Simulation summary

Within r²SCAN+SOC, the (110) surface of HfZr5Ru4 in P4/mmm (6.9 Å film) is found to have a density of states N(E) averaged over approximately E_F ± 0.2 eV of 0.859 states/eV per atom. Within r2SCAN, the Ba_i⁰ defect in BaCuAs in #198 (24-atom cell) is found to have a max. displacement of host atoms of 1.815 Å.